DFT results

* (101)-oriented alpha-cristobalite SiO2 with 4.9 Q3 Si-OH surface sites per nm², band of the In-O stretch of OH bonded to In (one mode per cell) at the reacting site after the step In-O-H* + HfCl4 → In-O-HfCl3* + HCl (earlier: InMe3 binds at O-H and loses Me as CH4, then H2O replaces the grafted group's Me with OH, releasing CH4 (twice)), 1.6 nm² cell: rev-vdW-DF2 (remark: not checked against measurements; the product may have lower forms) IR intensity per cell with the field normal to the surface 0.1 km/mol